Computed values

1. gaseous WOCl4(OMe2)⁻, doublet, anion of: tetrachloro(dimethyl ether)oxotungsten: ωB97X-D3(BJ) max. bond angle Cl-W-O 100 deg, angle O-W-O 179 deg